Calculated properties

According to CCSD(T)//ωB97X-D3(BJ), the gas-phase dissociative electron attachment e⁻ + SnCl3(NMe2) → SnCl3 + NMe2⁻ (remark: not checked against measurements) has a thermodynamic threshold energy at 0 K of 2.13 eV.